Calculated properties

Compound, Symmetry, System, Theory, Remark, Result
cubic lead titanium oxide, -, started as Pmmm, PBE0, doubtful: it includes the strain energy of another functional's geometry, energy relative to the P4mm phase 34.41 meV per atom
Mn3Fe9Co4, Pmmm, -0.75% uniaxial strain along [001], GGA-PBE, -, cell parameter a 5.682 Å; b 5.684 Å; length of lattice vector c 5.636 Å; theoretical density 8.238 g/cm³; average distance from each atom to its closest neighbor 2.452 Å; minimum first-shell distance around Co 2.454 Å